Computed values

Ba2CaPdO6 (space group Fm-3m) by r²SCAN -> Curie point Tc 320 K, magnetic transition temperature from mean-field theory (MFT) 393 K, Curie–Weiss temperature 393 K, spin-wave bandwidth 132 meV
Li4Ni3O16P4Sb (space group Pm) by r²SCAN+U -> Curie point Tc 14 K, magnetic transition temperature from mean-field theory (MFT) 25 K, Curie–Weiss temperature -22 K, spin-wave bandwidth 8.3 meV, spin-wave exchange stiffness D 76 meV Å², exchange stiffness constant 0.10 pJ/m
CeCl6Mn (space group C2/m) by r²SCAN+U+rVV10 -> Curie point Tc 8.7 K, magnetic transition temperature from mean-field theory (MFT) 14 K, Curie–Weiss temperature 14 K, spin-wave bandwidth 2.4 meV, spin-wave exchange stiffness D 6.0 meV Å², exchange stiffness constant 0.06 pJ/m
LuO3V perovskite by r²SCAN+U -> Curie point Tc 53 K, magnetic transition temperature from mean-field theory (MFT) 71 K, Curie–Weiss temperature 71 K, spin-wave bandwidth 33 meV, spin-wave exchange stiffness D 49 meV Å², exchange stiffness constant 0.72 pJ/m [expt.: Curie-Weiss temperature = -250 K]